Calculated properties

| Formula | Symmetry | System | Functional | Mean nearest-neighbour distance [Å] | Slab thickness between the outermost nuclei [Å] | Smallest interatomic separation [Å] |
|---|---|---|---|---|---|---|
| tetragonal ordered Sc₀.₅In₀.₅N | P4/mmm, tetragonal | (110) surface, 9.1 Å thick film | DFT (PBEsol) | 2.211 | 6.929 | 2.139 |
| InGa | Pm-3m | (110) surface, 10.0 Å film | DFT (PBEsol) | 2.990 | 7.355 | 2.976 |